crystal; space group; functional; result
LiMnPaSe4; Imma; hybrid DFT (HSE06); "calculated direct band gap 1.75 eV; calculated E_gap with SO coupling 1.58 eV"
ZnAl4As4Se; R3m; GW (G0W0 from r2SCAN); "calculated direct band gap 2.71 eV; spectral weight of the quasiparticle peak at the VBM 0.78; QP renormalization factor Z_CBM 0.80; calculated E_gap with SO coupling 2.37 eV; calculated SOC-corrected minimum direct gap 2.61 eV"
Li2BrCl; P3m1; hybrid DFT (HSE06); "calculated direct band gap 6.36 eV; calculated E_gap with SO coupling 6.18 eV; calculated SOC-corrected minimum direct gap 6.18 eV"
C8H7CoN3OS2; P-1; hybrid DFT (HSE06); calculated direct band gap 3.51 eV
Cs2LiCrO4; Cc; hybrid DFT (HSE06); calculated direct band gap 2.50 eV
K2CoF4; C2/m; hybrid DFT (HSE06); calculated direct band gap 5.07 eV
FrCaH3; Pm-3m; hybrid DFT (HSE06); "calculated direct band gap 3.98 eV; calculated E_gap with SO coupling 3.78 eV; calculated SOC-corrected minimum direct gap 3.78 eV"
La6NiGe2S14; P3; hybrid DFT (HSE06); calculated direct band gap 2.90 eV